Simulation summary

We ran PET-OMAD-S (machine-learned potential) on BaSr2Y3Ag3In3 (Imm2) and found that its atomic volume is 27.7 Å^3/atom.